Simulation summary

conversion of H2O2 and SiH2(OH)(AsH2) to H2O and SiH2(OH)(OAsH2) in an aqueous medium, in pure water, 1 M undissociated molecules, continuum solvation only | DLPNO-CCSD(T)/CBS//B3LYP-D4 plus ωB97M-V/SMD solvation (remark: checked against only a few measurements) | Gibbs energy of reaction at 25 °C -392.7 kJ/mol
isolated system of one neutral lithium atom and one neutral scandium atom, lowest electronic state found, unrestricted calculation | scalar-relativistic r2SCAN | net number of unpaired spins (0.7 Å apart) 2 | net number of unpaired spins (0.8 Å apart) 2 | net number of unpaired spins (0.9 Å apart) 2 | net number of unpaired spins (1 Å apart) 2 | net number of unpaired spins (1.1 Å apart) 2 | net number of unpaired spins (1.2 Å apart) 2
gas-phase dissociative ionization e⁻ + In(EtCp)Me2 → InMe2⁺ + EtCp + 2 e⁻ | PBE0-D3(BJ)//ωB97X-D3(BJ) (remark: not checked against measurements) | thermochemical threshold energy at 0 K 8.28 eV
zincblende Si0.5Ge0.5 (F-43m), Ga_Si–Va_Si center, ordered alloy, total magnetic moment 0 μB for q = +1 and 1 μB for q = 0 | HISS (remark: the same atoms are lower as another defect; such values missed their lab check) | vertical emission energy if radiative (electron capture at charge +1) 0.95 eV | vertical photoionization energy (electron release from charge 0) 1.18 eV | vertical emission energy if radiative (hole capture at charge 0) 0.17 eV | vertical photoionization energy (hole release from charge +1) 0.40 eV
amorphous InGaZnO4 generated with a cooling rate of 3 K/ps, In atom (bonded to 6 O; 3.63 Å from the defect) at interstitial H (charge -1; as a hydroxyl; nearest metals Zn at 2.3 Å, Ga at 2.3 Å, In at 2.5 Å, Ga at 2.8 Å and In at 2.8 Å) | r²SCAN (remark: not checked against measurements; a learned potential made the glass; it may ionize in a larger cell; metals trap two of the electrons, and in HSE06 such forms are almost never as stable as charge +1; without the cell's charged background, about 0.2 eV higher per unit of positive charge; with the core hole its sign may differ) | initial-state In 1s binding-energy shift (relative to its element's mean in the defect-free film) -0.06 eV | initial-state In 1s binding-energy shift (relative to the same atom without the defect) -0.05 eV
clean Si(001)-(2×1) surface, reaction SiHCl3(g) → SiHCl2* + Cl* (dissociative adsorption; the two halves go to the two atoms of one dimer) at whichever two nearby dimer atoms give the lowest path (bare Si and bare Si), 2.36 nm² surface cell | HSE06-D3(BJ)//r2SCAN+rVV10 (remark: not checked against measurements) | adsorption energy before reaction (negative if bound) -0.54 eV | reaction energy (from the separated reactants to the product) -2.65 eV
fluorinated α-Al2O3(0001), θ(F) = 15.3 nm⁻², ligand transfer F* + HBr → Br* + HF, which hands Br to a top Al atom (originally bonded to 3 O and 3 F), 1.37 nm² surface cell | rev-vdW-DF2//r2SCAN+rVV10 (remark: r2SCAN+rVV10 missed its lab check on barriers; a lower path may exist) | activation barrier (from the adsorbed state) 3.42 eV | transition-state energy (relative to the separated reactants) 3.29 eV | reverse barrier (from an intermediate) 2.02 eV | overall barrier (largest rise from any state to a later one, desorption included) 3.42 eV
wet-etch step in which aqueous OH⁻ breaks the Si-N bond of the SiCN cluster model Si(OH)3-N(CH3)2, 3 additional explicit water molecules, 1 M etchant, associative mechanism | PBE0-D3(BJ)/SMD//B3LYP-D4 (remark: this method missed its lab check) | Gibbs energy of the reactant complex relative to the separated reactants (25 °C) -8.5 kJ/mol | Gibbs energy of the first transition state relative to the separated reactants (Si-O forms and 2 H transfers, 25 °C) 45.8 kJ/mol | Gibbs energy of the intermediate relative to the separated reactants (adduct, 25 °C) -11.5 kJ/mol | Gibbs energy of the second transition state relative to the separated reactants (Si-N breaks, 25 °C) -9.0 kJ/mol | Gibbs energy of the product complex relative to the separated reactants (25 °C) -59.8 kJ/mol
three-Ga-backed N dangling-bond trap near Si3N4 on polar-face GaN, 0.9 Å into the GaN from interface 2, the N face, (000-1), of GaN against Si3N4, total charge 0, reaction: N• + H2 → N-H + H | r2SCAN + harmonic transition-state theory (remark: one path at one site in one model; the released atom ends up bonded, not free; only H's modes are counted; no tunnelling; not checked against measurements) | kinetic isotope effect on the reverse rate, hydrogen over deuterium (at 125 °C) 2.8 | kinetic isotope effect on the reverse rate, hydrogen over deuterium (at 400 °C) 1.8
an O vacancy with added N near the interface of amorphous Al2O3 on amorphous InGaZnO4, 2.0 Å into the amorphous Al2O3 from interface 1 | HSE06 (remark: one site in one model; this method missed its lab check) | isotropic N-14 hyperfine coupling of the atom with the most spin (charge state +3) 33.1 MHz
the product complex of the gas-phase ligand exchange IrF6 + BCl3 → IrClF5 + BCl2F, quartet | ωB97X-D3(BJ) | entropy at 298 K and 1 bar relative to the separated reactants -137.0 J/(mol K) | F-B distance (additional bond between the two reactants) 1.50 Å | F-B Mayer bond order (additional bond between the two reactants) 0.71 | total Hirshfeld charge on the first reactant's atoms -0.20 e | net spin population on the first reactant's atoms 1.98
F_O defect in a-In-Ga-Zn-O with a cation ratio of In:Ga:Zn = 1:3:6, per-site values, averaged | HSE06 (remark: a learned potential made the glass; not checked against measurements; some of its traps are shallow in r2SCAN, and may ionise in a larger cell) | transition level below conduction band (+1/-1) -0.49 eV
polar o-Hf0.5Zr0.5O2 with 12.5% of the cations replaced by In and 3.12% of the O sites left vacant as compensation, no applied stress, one SQS realization with cell contents Hf14Zr14In4O62 | r2SCAN+rVV10 (remark: not checked against measurements) | Hill bulk modulus 205 GPa | Hill shear modulus 87 GPa
amorphous Ga-Zn mixed oxide with a molar Ga-to-Zn ratio of 5:1, O atom (bonded to 4 Ga; 2.86 Å from the defect) at interstitial H (charge -1; as a hydroxyl; nearest metals Ga at 2.3 Å, Zn at 2.8 Å, Ga at 3.0 Å, Ga at 3.1 Å and Ga at 3.1 Å) | r²SCAN (remark: such values missed their lab check; a learned potential made the glass; metals trap two of the electrons, and in HSE06 such forms are almost never as stable as charge +1) | quadrupole coupling C_Q of ¹⁷O -1.36 MHz | field-gradient asymmetry η 0.85
FeSi-type PdAl, after r2SCAN structural relaxation | r2SCAN with spin–orbit coupling + Boltzmann transport with a constant mean free path (remark: the same calculation in r2SCAN missed its lab check) | apparent carrier density from the size of the mean Hall coefficient at 295 K 0.869 ×10²² cm⁻³ | Hall mobility at 295 K per nm of mean free path 3.85 cm²/(V s)
a 5-atom Mo cluster on Ru(0001), lowest flat-lying form | r2SCAN+rVV10 | shortest Mo-Mo distance within the cluster 2.37 Å | shortest distance to a surface Ru atom 2.45 Å | net Bader charge on the cluster 1.50 e | net Hirshfeld spin moment on the cluster 0.0 μB | adhesion energy against the free cluster frozen in this shape (positive if bound) 17.65 eV
tetragonal HfO2 (P42/nmc) whose cation sites are 3.12% La and 3.12% Al and whose O sites are 1.56% vacant for charge compensation, no applied stress, one SQS realization with cell contents Hf30LaAlO63 | r2SCAN+rVV10 (remark: this method missed its lab check; the tetragonal cell is distorted, and is tetragonal only on average) | mean static permittivity (at fixed strain) 27.3 | lowest principal static permittivity (at fixed strain) 23.9 | middle principal static permittivity (at fixed strain) 25.5 | highest principal static permittivity (at fixed strain) 32.6
reaction Ir(Me-amd)* → Ir* + Me-amd* on Al/Ir-terminated IrAl(110), Me-amd: N,N'-dimethylacetamidinate | r2SCAN+rVV10//rev-vdW-DF2 (remark: this method puts whole depositions too far uphill) | reaction energy (each species adsorbed separately) 0.09 eV
amorphous In-Zn oxide (In:Zn = 1:2), O atom (neighbours Zn at 1.94 Å (which has 4 O), Zn at 1.94 Å (3 O), In at 2.28 Å (5 O), In at 2.35 Å (6 O); 2.55 Å from the defect) at an O vacancy (charge +1; the missing O was bonded to 4 Zn; nearest metals Zn at 1.9 Å, Zn at 1.9 Å, Zn at 2.0 Å, Zn at 2.4 Å and Zn at 3.4 Å) | LAK on r2SCAN geometries (remark: a learned potential made the glass; it may ionize in a larger cell; this form is never the stable one in HSE06) | net s spin on the atom (in its PAW sphere) 0.005 electrons | net p spin on the atom (in its PAW sphere) 0.051 electrons
N_O defect in a-In-Ga-Zn-O with a cation ratio of In:Ga:Zn = 1:4:1, at an O site with original Ga–O bond lengths of 1.81, 1.93 and 1.94 Å | DD-PBE0 (remark: a learned potential made the glass; not checked against measurements, and a related check on crystals missed; a single hole may be bound too weakly; one site in one model; includes a lasting rearrangement of the glass) | effective correlation energy U -0.64 eV
gaseous Rh(MeCp)(CO)2 | ωB97M-V//PBE0-D3(BJ) | ground-state spin multiplicity 1
O_i in a-In-Ga-O (In:Ga = 1:2), site hosting a peroxide anion at net defect charge 0, cation–O distances 1.95 Å (Ga) and 2.36 Å (In) for one atom, 1.91 Å (Ga) and 2.17 Å (In) for the other, electron chemical potential at the CBM, ½O2 reference state | HSE06 (relaxed in HSE06) (remark: a learned potential made the glass; not checked against measurements, and a related check on crystals missed; one site in one model; includes a lasting rearrangement of the glass) | formation energy (charge -1) 0.08 eV | formation energy (charge -2) -1.43 eV
wurtzite zinc(II) oxide, Zn-site vanadium, charge +2, spin 1/2, about Cs symmetry, nucleus: O with 1 V at 1.82 Å and 3 Zn at 2.10 Å, 1.82 Å from the atom with the most spin | HSE06 | principal ¹⁷O hyperfine value (smallest in size) 8.25 MHz | principal ¹⁷O hyperfine value (middle in size) 10.2 MHz | principal ¹⁷O hyperfine value (largest in size) -11.3 MHz | core-polarization part of the isotropic ¹⁷O hyperfine coupling 0.88 MHz
a shorted capacitor of polar (Pca21) Hf0.5Zr0.5O2 (111) between Ru(0001) electrodes, 6 cation planes thick, ordered alloy, hcp Ru strained to fit the film, abrupt single-domain model, polarization counted from cubic fluorite, with 1/4 O removed for each outermost cation at its top interface, polarized away from the top interface | LDA on r2SCAN+rVV10 geometries (remark: the same calculation in HSE06 missed its lab check) | electron barrier (interface that the polarization points away from) 1.36 eV | electron barrier (interface that the polarization points toward) 1.69 eV | hole barrier (interface that the polarization points away from) 2.60 eV | hole barrier (interface that the polarization points toward) 2.27 eV